Q: What does HISS give for MnAlSn in I4mm?
A: The C13 is 109.5 GPa, the C33 is 214.2 GPa, the C44 is 136.0 GPa, the Poisson's ratio (Voigt–Reuss–Hill average) is 0.220, the aggregate compressional wave velocity VP is 6.141 km s⁻¹ and the aggregate shear-wave velocity VS is 3.681 km s⁻¹.

Q: What does DFT-r2SCAN give for chalcopyrite InAuTe2?
A: The mean atomic volume is 33 Å³ per atom.

Q: What does HSEsol give for monoclinic Cr5Ti in C2/m?
A: The calculated band gap Eg is 0.0 eV.

Task: estimate the DFT-PBEsol result for K2AuH5 in I4mm.
Answer: εs 6